DFT results

Q: What does ωB97M-V//ωB97X-D3(BJ) give for C<sub>2</sub>H<sub>3</sub>⁺ → C<sub>2</sub>H<sub>2</sub>⁺ + H (gas phase) (parent molecule: vinyl radical) (remark: not checked against measurements)?
A: The reaction energy for dissociation at 0 K is 4.24 eV.

Q: What does ωB97M-V//ωB97X-D3(BJ) give for the gas-phase dissociation Co(CO)2(NO)(NH3)⁻ → Co(CO)2(NH3) + NO⁻ (remark: not checked against measurements; spin-contaminated; the ion is at best metastable)?
A: The reaction energy for dissociation at 0 K is 2.01 eV.

Q: What does ωB97M-V//ωB97X-D3(BJ) give for the gas-phase dissociation SnCl2(NEt2)⁻ → SnCl2⁻ + NEt2 (remark: not checked against measurements)?
A: The reaction energy for dissociation at 0 K is 2.51 eV.

Q: What does ωB97M-V//ωB97X-D3(BJ) give for the gas-phase dissociation PH2(OMe)⁺ → PH2 + OCH3⁺ (rearranged) (remark: not checked against measurements)?
A: The reaction energy for dissociation at 0 K is 1.65 eV.